Computed values

formula	space group	method	result
RbMnCl4	Amm2, no. 38	r2SCAN+U+rVV10	total magnetic moment per atom 0.7 μ_B/atom
IrSbTe	Pca21, no. 29	DFT-r2SCAN	total magnetic moment per atom 0.0 μ_B/atom
CoZrSe2I2	P-3m1, no. 164	r2SCAN+rVV10	total magnetic moment per atom 0.0 μ_B/atom
W2Al	I4/mmm	DFT-PBE	calculated VBM–CBM gap 0.0 eV